| Formula | System | Functional | Remark | E_a(D) of the defect (q = +2, 100–400 °C) [eV] | Common logarithm of the pre-exponential diffusion constant D₀ in cm² s⁻¹, charge state +2, 100 to 400 °C |
|---|---|---|---|---|---|
| an O vacancy in amorphous InGaZnO4 (cooled at 270 K/ps) | 168-atom sample no. 4 | DD-PBE0 + transition-state theory with r²SCAN prefactors | a learned potential made the glass; not checked against measurements; corrected for the glass's own relaxation | 1.83 | -1.4 |